At the r2SCAN level, Pt migration by the interstitial mechanism in alpha-quartz GeO2 (P3121) (path: the lowest for long-range travel along one line, charge 0) (remark: a rival form or path lies close; not checked against measurements) shows a migration barrier at a hydrostatic volumetric strain of -1.5% of 0.721 eV, a migration barrier at a hydrostatic volumetric strain of +1.5% of 0.689 eV, a migration energy at -2% biaxial strain in the (001) plane of 0.790 eV, a migration energy at +2% biaxial strain in the (001) plane of 0.613 eV, an Em under [100] uniaxial stress at -1% strain (most favourable orientation) of 0.718 eV and an Em under [100] uniaxial stress at +1% strain (most favourable orientation) of 0.680 eV.